elemental silicon (Fd-3m), interstitial zirconium atom at a 90° Shockley partial dislocation, Burgers vector 1/6⟨112⟩, line along ⟨110⟩, glide plane (111), core structure: glide set, with the double-period reconstruction, one defect per 15.4 Å of line
functional: r2SCAN
d_min(Zr–X) in bulk, X = any neighboring atom, charge state +1: 2.52 Å
q_Löwdin(Zr), bulk, defect charge +1: 0.15 e
m_Hirshfeld(Zr) in the bulk, q = +1: 0.88 Bohr magnetons